Task: estimate the r2SCAN result for SbVO₄ (Cmc2₁).
Answer: calculated bandgap 1.80 eV

Q: What does N12-SX give for L12 Cu₃Ag (Pm3̄m)?
A: The calculated bandgap is 0.00 eV.